DFT results

At the r2SCAN level, a vanadium-on-Ti substitution in Ti₂AlN (space group P6₃/mmc, #194) shows a Bader charge on V of 0.93 e, a local magnetic moment on V of 0 Bohr magnetons, a defect relaxation volume of -3.7 Å^3 and a d_min(V-N) of 2.05 Å.